Simulation summary

| Compound | Space group | Method | Effective electron mass at 18° to the a* axis [mₑ] | Effective electron mass in the b direction [mₑ] | Electron effective mass at 18° from the c axis [mₑ] |
|---|---|---|---|---|---|
| IrSc₂Na₃O₆ | #12 | r2SCAN | 2.0 | 3.8 | 4.0 |